DFT results

According to r2SCAN+rVV10, Y4CuIr3 (Im-3m) (remark: doubtful: it includes the strain energy of another functional's geometry) has an energy of mixing from YIr and YCu in the Pm-3m structure of -30.60 meV/atom.